orthorhombic HgO4Zn3 in Pmn21, holes in the valence band | HSE06 + SOC | Seebeck coefficient at 600 K and a carrier concentration of 1e+18 cm⁻³ 708 uV/K | Seebeck coefficient at 600 K and a carrier concentration of 1e+19 cm⁻³ 510 uV/K | Seebeck coefficient at 600 K and a carrier concentration of 1e+20 cm⁻³ 318 uV/K | Seebeck coefficient at 600 K and a carrier concentration of 1e+21 cm⁻³ 154 uV/K
monoclinic C4H14Li2O12P4 in C2/c, holes in the valence band | HSE06 + SOC | Seebeck coefficient at 600 K and a carrier concentration of 1e+18 cm⁻³ 759 uV/K | Seebeck coefficient at 600 K and a carrier concentration of 1e+19 cm⁻³ 561 uV/K | Seebeck coefficient at 600 K and a carrier concentration of 1e+20 cm⁻³ 362 uV/K | Seebeck coefficient at 600 K and a carrier concentration of 1e+21 cm⁻³ 164 uV/K
orthorhombic sodium octahydridotriborate in Pmn21, conduction-band electrons | HSE06 + SOC | Seebeck coefficient at 600 K and a carrier concentration of 1e+18 cm⁻³ -706 uV/K | Seebeck coefficient at 600 K and a carrier concentration of 1e+19 cm⁻³ -508 uV/K | Seebeck coefficient at 600 K and a carrier concentration of 1e+20 cm⁻³ -311 uV/K | Seebeck coefficient at 600 K and a carrier concentration of 1e+21 cm⁻³ -126 uV/K
Zr2NiAs2 in P63/mmc, holes | HSE06 + SOC | Seebeck coefficient at 600 K and a carrier concentration of 1e+21 cm⁻³ -5 uV/K
rhombohedral BiInTe2 in R3m, conduction-band electrons | r²SCAN + SOC (remark: The undoped crystal's own electrons and holes change the coefficient by 10 μV/K or more up to 10²⁰ per cm³ at 300 K, up to 10²⁰ at 600 K and up to 10²⁰ at 900 K, and the second set's often at heavier doping and lower temperature too. Those values, of which some even have their sign reversed, hang on the overlap, and on giving electrons and holes the same relaxation time. r2SCAN can close a real gap. HSE06 gives these bands no gap) | Seebeck coefficient at 600 K and a carrier concentration of 1e+19 cm⁻³ 9 uV/K
GaS in P-6m2, holes | r²SCAN + SOC | Seebeck coefficient at 600 K and a carrier concentration of 1e+21 cm⁻³ 57 uV/K
cubic perovskite CsCaBr3 in Pm-3m, electrons | HSE06 + SOC | Seebeck coefficient at 600 K and a carrier concentration of 1e+18 cm⁻³ -448 uV/K | Seebeck coefficient at 600 K and a carrier concentration of 1e+19 cm⁻³ -255 uV/K | Seebeck coefficient at 600 K and a carrier concentration of 1e+20 cm⁻³ -108 uV/K
orthorhombic Ge2LaLi in Pnma, holes in the valence band | r²SCAN + SOC (remark: The undoped crystal's own electrons and holes change the coefficient by 10 μV/K or more up to 10²¹ per cm³ at 300 K, up to 10²¹ at 600 K and up to 10²¹ at 900 K, and the second set's often at heavier doping and lower temperature too. Those values, of which some even have their sign reversed, hang on the overlap, and on giving electrons and holes the same relaxation time. r2SCAN can close a real gap. HSE06 gives these bands no gap) | Seebeck coefficient at 600 K and a carrier concentration of 1e+21 cm⁻³ 2 uV/K
monoclinic CuSbSrTe3 in P21/m, holes in the valence band | HSE06 + SOC | Seebeck coefficient at 600 K and a carrier concentration of 1e+21 cm⁻³ 54 uV/K
Ruddlesden–Popper Ba3O7Sn2, holes in the valence band | HSE06 + SOC | Seebeck coefficient at 600 K and a carrier concentration of 1e+18 cm⁻³ 808 uV/K | Seebeck coefficient at 600 K and a carrier concentration of 1e+19 cm⁻³ 610 uV/K | Seebeck coefficient at 600 K and a carrier concentration of 1e+20 cm⁻³ 412 uV/K | Seebeck coefficient at 600 K and a carrier concentration of 1e+21 cm⁻³ 216 uV/K
orthorhombic Al2GeO5 in Cmcm, holes in the valence band | HSE06 + SOC | Seebeck coefficient at 600 K and a carrier concentration of 1e+18 cm⁻³ 841 uV/K | Seebeck coefficient at 600 K and a carrier concentration of 1e+19 cm⁻³ 643 uV/K | Seebeck coefficient at 600 K and a carrier concentration of 1e+20 cm⁻³ 446 uV/K | Seebeck coefficient at 600 K and a carrier concentration of 1e+21 cm⁻³ 253 uV/K
27R-carborundum, conduction-band electrons | HSE06 + SOC | Seebeck coefficient at 600 K and a carrier concentration of 1e+18 cm⁻³ -562 uV/K | Seebeck coefficient at 600 K and a carrier concentration of 1e+19 cm⁻³ -364 uV/K | Seebeck coefficient at 600 K and a carrier concentration of 1e+20 cm⁻³ -172 uV/K | Seebeck coefficient at 600 K and a carrier concentration of 1e+21 cm⁻³ -59 uV/K
hexagonal NiP2W in P63/mmc, holes in the valence band | HSE06 + SOC | Seebeck coefficient at 600 K and a carrier concentration of 1e+18 cm⁻³ -6 uV/K | Seebeck coefficient at 600 K and a carrier concentration of 1e+19 cm⁻³ -5 uV/K | Seebeck coefficient at 600 K and a carrier concentration of 1e+20 cm⁻³ -5 uV/K | Seebeck coefficient at 600 K and a carrier concentration of 1e+21 cm⁻³ -4 uV/K
MnAlSi in Pnma, holes | HSE06 + SOC | Seebeck coefficient at 600 K and a carrier concentration of 1e+18 cm⁻³ 717 uV/K | Seebeck coefficient at 600 K and a carrier concentration of 1e+19 cm⁻³ 519 uV/K | Seebeck coefficient at 600 K and a carrier concentration of 1e+20 cm⁻³ 324 uV/K | Seebeck coefficient at 600 K and a carrier concentration of 1e+21 cm⁻³ 150 uV/K
α-lanthanum metaborate, conduction-band electrons | HSE06 + SOC | Seebeck coefficient at 600 K and a carrier concentration of 1e+18 cm⁻³ -759 uV/K | Seebeck coefficient at 600 K and a carrier concentration of 1e+19 cm⁻³ -561 uV/K | Seebeck coefficient at 600 K and a carrier concentration of 1e+20 cm⁻³ -363 uV/K | Seebeck coefficient at 600 K and a carrier concentration of 1e+21 cm⁻³ -170 uV/K
rhombohedral Bi2SSe2 in R-3m, holes in the valence band | r²SCAN + SOC (remark: The undoped crystal's own electrons and holes change the coefficient by 10 μV/K or more up to 10¹⁸ per cm³ at 300 K, up to 10¹⁹ at 600 K and up to 10²⁰ at 900 K, and the second set's often at heavier doping and lower temperature too. Those values, of which some even have their sign reversed, hang on the gap, and on giving electrons and holes the same relaxation time. r2SCAN usually makes a gap too narrow. HSE06 gives these bands a gap of 0.13 eV) | Seebeck coefficient at 600 K and a carrier concentration of 1e+18 cm⁻³ -10 uV/K